## CuAu2Zn6 (C2/m, No. 12)
DFT-r2SCAN results
perceptual lightness L*: 90
a* (CIELAB colour): -1
b*: 4
C* (CIELAB color): 4

## Zr3Cu4Ge4 (Immm, No. 71)
DFT-r2SCAN results
perceptual lightness L*: 76
a* (CIELAB colour): 0.00
b*: -3
C* (CIELAB color): 3

## ScGaGe (Cmmm, No. 65)
DFT-r2SCAN results
perceptual lightness L*: 81
a* (CIELAB colour): 3
b*: 0.00
C* (CIELAB color): 3

## BaPt2Si2 (C2/c, No. 15)
DFT-r2SCAN results
perceptual lightness L*: 73
a* (CIELAB colour): 2
b*: 4
C* (CIELAB color): 4

## La2Pd3Ga4Si (P-4m2)
DFT-r2SCAN results
perceptual lightness L*: 79
a* (CIELAB colour): 0.00
b*: 5
C* (CIELAB color): 5

## CaAuGa3 (Cmcm, No. 63)
DFT-r2SCAN results
perceptual lightness L*: 80
a* (CIELAB colour): -2
b*: 2
C* (CIELAB color): 3

## BaPdIn4 (Pmma, No. 51)
DFT-r2SCAN results
perceptual lightness L*: 85
a* (CIELAB colour): -1
b*: 0.00
C* (CIELAB color): 1

## Sr3Zn3Bi (P63/m, No. 176)
DFT-r2SCAN results
perceptual lightness L*: 77
a* (CIELAB colour): 2
b*: 3
C* (CIELAB color): 4

## Y2RuIrAl (Imm2, No. 44)
DFT-r2SCAN results
perceptual lightness L*: 74
a* (CIELAB colour): 5
b*: 0.00
C* (CIELAB color): 5

## Mg2Pt3Zn4 (C2/m, No. 12)
DFT-r2SCAN results
perceptual lightness L*: 81
a* (CIELAB colour): -1
b*: 9
C* (CIELAB color): 9

## In5Sb (Amm2, No. 38)
DFT-r2SCAN results
perceptual lightness L*: 93
a* (CIELAB colour): 0.00
b*: 0.00
C* (CIELAB color): 0.00

## NiPtZn2 (P4/mmm, No. 123)
DFT-r2SCAN results
perceptual lightness L*: 81
a* (CIELAB colour): 1
b*: 4
C* (CIELAB color): 4